compound; symmetry; theory; result
Bi2O3(SeO4); P1, #1; r²SCAN; "other spins edge below the valence band top 0.01 eV; other spins edge above the conduction band bottom 0.04 eV"
ZrTa2Si; Cmcm; r²SCAN; "states at Fermi level with spin-orbit coupling 0.59 per eV per atom; cohesive energy with spin-orbit coupling 6.83 eV/atom"
SrIrAl4; Pmma; r²SCAN; "nearest neighbours (Ir–Al) 2.38 Å; nearest neighbours (Sr–Ir) 3.14 Å"
Y2PtSn4; Amm2, #38; r²SCAN; "mean Bader basin volume (Y) 17.5 Å³; mean Bader basin volume (Pt) 26.6 Å³; mean Bader basin volume (Sn) 28.5 Å³"